Simulation summary

Q: What does r2SCAN+rVV10 give for B2 Co2 La4 Li1 Na1 Zn2 (P4mm)?
A: The mean atomic volume is 22.3 Å^3/atom.